1. monoclinic CuInS3Sr in P21/m, monoclinic, vanadium-on-Cu substitution: DD-RSH-CAM E(2+/+) - E_VBM 1.13 eV, E_CBM - E(2+/+) 1.19 eV, E(+/0) - E_VBM 2.01 eV, donor ionization energy (+/0) 0.32 eV, acceptor ionization energy (0/-) 2.07 eV, E_CBM - E(0/-) 0.26 eV
2. monoclinic Ba2GeO4 (dibarium germanate) in P21/c, monoclinic, Ba vacancy, reduced coordinates (0.32, 0.66, 0.58), position 4e: HSE06 hybrid DFT E(2+/0) - E_VBM 0.41 eV
3. baddeleyite (zirconium(IV) oxide), defect pair of a Ga-on-Zr substitution and a Ga-on-Zr substitution: r2SCAN meta-GGA E(0/2-) - E_VBM 0.77 eV
4. orthorhombic AsMg2N3 in Cmc21, orthorhombic, vanadium-on-Mg substitution: r2SCAN with HSE06 band edges E(3+/2+) - E_VBM 0.38 eV
5. Mg6ZrO8 in Fm-3m, Nb on Zr's site: r2SCAN with HSE06 band edges (remark: The perfect crystal gains by a distortion that a defect or a carrier set off in another calculation, so it is probably unstable at 0 K, and these numbers are for the undistorted form) E(+/0) - E_VBM 4.50 eV, donor ionization energy (+/0) 1.71 eV, acceptor ionization energy (0/-) 5.54 eV, E_CBM - E(0/-) 0.67 eV
6. rhombohedral lanthanum aluminium oxide, defect pair of a Mg-on-Al substitution and an Al vacancy: PBE0 (remark: the host may rearrange around Mg_Al–v_Al(+2); the host may rearrange around Mg_Al–v_Al(0); a level of Mg_Al–v_Al may be missing) E(2+/0) - E_VBM 0.71 eV
7. hexagonal antiperovskite Ba3NSb in P63/mmc, hexagonal, interstitial Ba: r2SCAN+rVV10 with HSE06 band edges E(2+/+) - E_VBM 0.80 eV, E_CBM - E(2+/+) 0.63 eV
8. tetragonal WOBr4 (tungsten tetrabromide oxide) in I4, tetragonal, S-on-Br substitution: r2SCAN+rVV10 with HSE06 band edges acceptor ionization energy (0/-) 1.14 eV, E_CBM - E(0/-) 0.67 eV